DFT results

* CaNiAl6 [P4/mmm, tetragonal]: DFT (r2SCAN) bulk modulus B 82 GPa
* SrAg2GeS4 [I222, orthorhombic]: DFT (r2SCAN) bulk modulus B 48 GPa